Calculated properties

Compound & System & Method & Remark & Initial-state Ga 1s binding-energy shift (relative to its element's mean in the defect-free film) [eV] & Initial-state Ga 1s binding-energy shift (relative to the same atom without the defect) [eV] \\
\hline
amorphous InGaZnO$_4$ & Ga atom (bonded to 4 O; 3.76 Å from the defect) at an O vacancy holding one H (charge -1; as H on metal; the missing O was bonded to 1 In and 3 Zn; nearest metals Zn at 1.7 Å, Zn at 1.9 Å, Zn at 2.6 Å, In at 3.1 Å and Ga at 3.3 Å) & r²SCAN & not checked against measurements; a learned potential made the glass; metals trap two of the electrons, and in HSE06 such forms are almost never as stable as charge +1; without the cell's charged background, about 0.2 eV higher per unit of positive charge; with the core hole its sign may differ & -0.27 & -0.16 \\